Simulation summary

## Mg3TeSe2 (Immm)
r²SCAN results
calculated density: 4.435 g/cc
⟨dNN⟩: 2.738 angstrom
a: 3.973 angstrom
lattice constant b: 5.651 angstrom
unit-cell parameter c: 11.96 angstrom
mean distance d_avg of the 6 nearest atoms from the Te site: 2.900 angstrom

## BeHgGe2As4 (Aem2)
r²SCAN results
calculated density: 6.025 g/cc
⟨dNN⟩: 2.389 angstrom
a: 8.038 angstrom
lattice constant b: 8.043 angstrom
unit-cell parameter c: 11.16 angstrom

## CdGeI4 (C2/m)
rev-vdW-DF2 results
calculated density: 5.342 g/cc
⟨dNN⟩: 3.016 angstrom
a: 15.56 angstrom
lattice constant b: 4.259 angstrom
unit-cell parameter c: 7.346 angstrom
conventional unit-cell parameter β: 117.8 °

## MnCo2In3 (P4/mmm)
r²SCAN results
calculated density: 8.880 g/cc
⟨dNN⟩: 2.726 angstrom
a: 3.113 angstrom
unit-cell parameter c: 9.982 angstrom
average distance from the In site to its first coordination shell: 2.865 angstrom